DFT results

tetragonal NiMn2P (I-4)
functional: r2SCAN
volume: 13 Å³/atom

tetragonal Zn4AuNi2 (I4/mmm)
functional: r2SCAN
reflectance (450 nm): 55 %
reflectance (550 nm): 55 %
reflectance (633 nm): 64 %
reflectance (650 nm): 66 %

trigonal RuMg2CaH8 (P-3m1)
functional: r2SCAN
energy above hull: 20 meV/atom
cohesive energy: 3.01 eV/atom
density: 2.88 g/cm³

tetragonal PtMnTi2C (P4/mmm)
functional: r2SCAN
sizes of spin moments (with spin-orbit coupling, Mn): 2.90 μB